According to BEEF-vdW on rev-vdW-DF2 geometries, an ordered monolayer of the sulfonic acid C12H26O3S (R-SO3H → RSO3* + ½ H2, R = dodecyl) on pristine (111) facet of Ni (3.85 molecules/nm², 1 per cell) (remark: not checked against measurements; uncertain by about 0.2 μB) has a change in spin moment of the ferromagnetic slab upon adsorption of 0.2 μB per molecule.